Simulation summary

Compound  Method  Remark  Em(Pt_Cu–V_Cu) [eV]
Pt diffusion in bulk Cu  DFT (PBEsol)  the same calculation in r2SCAN missed its lab check  1.21